DFT results

Ag16BiGa7B8S32 (I-4) | r²SCANh | net moment: 0.00 μB/atom
CsCu3O2 (P-3m1) | r²SCAN+rVV10 | net moment: 0.00 μB/atom
Sc3InO (Pm-3m) | r²SCAN+rVV10 | net moment: 0.00 μB/atom
schafarzikite-type ZnSb2O4 | r²SCAN+rVV10 | net moment: 0.00 μB/atom